Q: What does RPBE on r2SCAN geometries give for the recoil ejection of Br from the surface of Br/Si(100) at a coverage of 13.5 nm⁻² (substrate initially bare with p(2×2) buckled dimers) (primary knock-on atom Br in the topmost position, 1 Br–Si bond to the slab, directed along the normal toward vacuum, 1.18 nm² cell, 0 K) (remark: the same calculation in r2SCAN missed its lab check on differences between elements' cohesive energies)?
A: The ΔE for removal of neutral Br to infinity (all atoms frozen) is 3.24 eV.

Q: What does r2SCAN+rVV10 on r2SCAN geometries give for the recoil ejection of F from the surface of restructured form of amorphous Al2O3 with F (F knocked outward at 0° to the surface normal, starting 1.58 Å below the highest atom, 2 F-Al bonds to the substrate, 1.11 nm² supercell at 0 K) (remark: not checked against measurements; a learned potential made the glass)?
A: The ΔE for removal of neutral F to infinity (all atoms frozen) is 7.72 eV.

Task: estimate the RPBE on r2SCAN geometries result for the recoil ejection of HfBr from the surface of hydroxylated monoclinic HfO2(-111) surface (terminal OH 2.3 nm⁻², bridging OH 2.3 nm⁻²) after OH-to-Br substitution of 3.1 nm⁻² (outward-normal kick to the whole HfBr group incl. shared ligands, 5 Hf-O, 1 Hf-Br and 1 Br-Hf bonds to the surface, Hf 2.05 Å below the highest atom, 1.31 nm² cell, 0 K) (remark: not checked against measurements).
Answer: ΔE for removal of neutral HfBr to infinity (all atoms frozen) 18.25 eV

Q: What does RPBE on r2SCAN geometries give for the recoil ejection of MoCl from the surface of initially clean Mo(110) with 1.2 Cl atoms added per nm² (kick along the outward normal to the group MoCl as a whole with ligands that it shared with its neighbours, which has 10 Mo-Mo and 2 Cl-Mo bonds to the surface and whose Mo lies 1.92 Å below the highest atom, 0.84 nm² cell at 0 K) (remark: the same calculation in r2SCAN missed its lab check on differences between elements' cohesive energies)?
A: The ΔE for removal of neutral MoCl to infinity (all atoms frozen) is 7.45 eV.